Simulation summary

Crystal & Space group & Method & Mean bond length between the Sb site and its 10 nearest neighbours [Å] \\
\hline
Au6In2Sb & C2/m, No. 12 & DFT (PBEsol) & 2.949 \\